Relaxed structures from a DFT study of a free-standing (100) film of 8 cation layers cut from tetragonal (P42/nmc) HfO2; indexed on a 3.6 × 3.6 × 5.2 Å cell, with 1 NH3 taken up on each face per 37 Å² cell

They can include metastable forms, forms that only their symmetry keeps from distorting, and reference structures, such as a clean host or a free molecule. Many lattices were held, and may come from another functional. Learned potentials proposed many of the starting structures, and made any amorphous part.

A film (6 H, 16 Hf, 2 N and 32 O atoms), relaxed in r2SCAN+rVV10:
56
Lattice="5.1571 0 0 0 7.1306 0 0 0 31.4" pbc="T T F"
H 2.546 1.029 7.016
H 3.501 6.829 7.097
N 2.96 0.355 7.649
H 3.993 1.739 8.606
O 4.035 2.394 9.338
O 1.055 5.252 9.343
O 3.535 5.285 9.468
Hf 2.225 6.921 9.526
O 1.415 1.743 9.615
Hf 2.289 3.597 9.779
Hf 4.844 5.35 10.997
O 3.541 0.179 11.071
Hf 5.073 1.763 11.191
O 0.893 3.662 11.324
O 0.922 7.006 11.288
O 3.502 3.573 11.378
O 1.456 1.785 12.913
Hf 2.567 0.004 13.045
O 4.161 5.544 12.951
O 4.053 1.726 13.054
Hf 2.489 3.534 13.161
O 1.619 5.34 13.267
O 1.062 0.079 14.766
Hf 5.111 1.792 14.814
O 3.645 3.631 14.79
Hf 0.016 5.372 14.766
O 3.653 7.124 14.849
O 1.055 3.513 14.884
O 4.095 1.908 16.6
O 4.109 5.271 16.614
O 1.518 5.428 16.553
Hf 2.593 7.13 16.565
O 1.534 1.722 16.677
Hf 2.578 3.592 16.679
O 0.966 3.605 18.095
O 3.702 0.017 18.274
Hf 0.046 1.809 18.364
Hf 5.153 5.357 18.39
O 3.66 3.596 18.537
O 1.101 7.119 18.513
Hf 2.562 0.012 20.037
O 1.624 1.956 20.001
O 1.635 5.18 20.049
O 4.156 1.529 20.293
Hf 2.881 3.558 20.436
O 4.169 5.671 20.353
O 1.327 0.01 21.739
Hf 0.36 1.896 21.846
O 4.306 3.587 21.818
Hf 0.423 5.219 21.882
O 1.619 3.549 22.113
N 4.55 1.285 23.514
O 5.11 5.581 23.756
H 4.665 0.385 23.972
H 3.834 1.824 23.985
H 4.728 4.966 24.384

A film (6 H, 16 Hf, 2 N and 32 O atoms), relaxed in r2SCAN+rVV10:
56
Lattice="5.1571 0 0 0 7.1306 0 0 0 31.4" pbc="T T F"
H 2.516 4.616 7.02
H 3.473 3.285 7.075
N 2.937 3.934 7.64
H 3.989 5.308 8.609
O 1.049 1.666 9.335
O 4.035 5.958 9.344
O 3.53 1.723 9.445
Hf 2.214 3.349 9.517
O 1.417 5.314 9.607
Hf 2.285 0.03 9.774
Hf 4.835 1.777 10.98
O 3.528 3.738 11.069
O 0.898 3.438 11.241
Hf 5.072 5.314 11.183
O 0.893 0.087 11.343
O 3.486 0.037 11.374
O 4.198 1.997 12.944
O 1.447 5.301 12.913
Hf 2.602 3.562 13.045
O 4.047 5.33 13.039
Hf 2.448 7.079 13.144
O 1.643 1.8 13.269
O 3.631 0.075 14.803
Hf 0.012 1.839 14.761
O 3.603 3.58 14.823
Hf 5.097 5.312 14.811
O 0.994 7.077 14.776
O 1.062 3.633 14.886
Hf 2.605 0.033 16.568
O 1.524 1.736 16.565
O 4.105 1.894 16.611
O 4.097 5.301 16.593
Hf 2.564 3.59 16.674
O 1.532 5.448 16.672
O 0.951 3.575 18.092
O 3.701 0.001 18.278
Hf 0.015 1.811 18.365
Hf 0.03 5.368 18.379
O 1.105 0.042 18.509
O 3.653 3.642 18.529
Hf 2.562 0.033 20.041
O 1.641 1.978 20.021
O 1.612 5.203 20.021
O 4.165 1.552 20.274
Hf 2.879 3.594 20.429
O 4.153 5.696 20.371
O 1.327 0.025 21.739
Hf 0.369 1.927 21.837
O 4.305 3.601 21.81
Hf 0.409 5.249 21.886
O 1.619 3.592 22.11
N 4.562 1.307 23.505
O 5.077 5.597 23.756
H 4.673 0.407 23.965
H 3.846 1.849 23.973
H 4.682 4.986 24.38

A film (6 H, 16 Hf, 2 N and 32 O atoms), relaxed in r2SCAN+rVV10:
56
Lattice="5.1571 0 0 0 7.1306 0 0 0 31.7" pbc="T T F"
H 3.162 3.096 7.017
H 3.232 5.653 7.342
H 4.068 7.088 7.258
O 2.818 3.716 7.662
N 3.375 6.562 7.775
O 1.256 1.635 9.279
Hf 2.439 3.31 9.55
Hf 2.541 7.128 9.519
O 3.729 1.721 9.554
O 1.551 5.263 9.703
Hf 5.142 1.636 10.949
O 3.981 6.728 10.97
O 3.888 3.765 11.126
O 1.244 3.235 11.355
Hf 0.331 5.261 11.385
O 1.351 0.126 11.46
O 4.256 1.559 12.798
O 1.835 5.197 12.766
Hf 2.895 3.495 13.023
Hf 2.812 7.052 13.049
O 4.324 5.479 13.196
O 1.857 1.801 13.462
O 4.166 3.378 14.643
Hf 0.255 1.748 14.693
O 1.436 6.835 14.663
O 3.994 0.18 15.012
O 1.493 3.774 15.011
Hf 0.047 5.274 15.045
Hf 2.571 0.069 16.522
O 1.113 1.564 16.545
O 3.766 5.186 16.53
Hf 2.372 3.604 16.864
O 1.173 5.645 16.891
O 3.578 1.955 16.974
O 0.751 3.551 18.07
O 3.424 6.943 18.39
Hf 4.898 1.856 18.545
Hf 4.965 5.431 18.488
O 0.771 0.145 18.789
O 3.494 3.867 18.776
O 1.164 5.206 20.133
Hf 2.262 0.113 20.202
O 1.336 2.121 20.181
O 3.847 1.618 20.373
Hf 2.581 3.732 20.622
O 3.669 5.806 20.775
O 1.016 0.089 21.86
Hf 0.08 2.015 21.978
O 4.003 3.637 21.998
Hf 0.061 5.338 22.092
O 1.312 3.692 22.294
N 4.302 1.355 23.65
O 4.819 5.646 23.981
H 4.42 0.465 24.126
H 3.586 1.899 24.118
H 4.582 5.04 24.683
